DFT results

## TaN (space group P-6m2), (10-10) cleavage through a layer of substitutional Cr on Ta sites, WC-type, 1/4 Cr per primitive surface cell (2.95 per nm²), neutral, cleavage plane between layers spaced 1.70 Å, one side N-terminated, the other Ta-terminated
PBEsol on rescaled r2SCAN geometries results
remark: not checked against measurements; may be of another magnetic state
change in the rigid work of separation per Cr atom (from the pure crystal's): -1.84 eV
peak traction (in rigid separation, estimated at r2SCAN's peak opening): 52.0 GPa
relative change in the peak traction (from the pure crystal's, estimated at r2SCAN's peak opening): -17.3 %